Calculated properties

At the r²SCAN+rVV10 level, the (101) face of CdTlSb [Pnma] (terminated by 2 Tl, with Sb beneath) shows a mean in-plane tensile surface stress of 0.4 N/m.
At the r²SCAN with HSE06 band edges level, N substituting for Se (N_Se) in Cu2CdSnSe2S2 [C2] (under the most favorable growth conditions for the defect) shows an energy of formation for net charge 0 with the electron chemical potential at the VBM of 3.45 eV and an energy of formation for net charge -1 with the electron chemical potential at the VBM of 3.51 eV.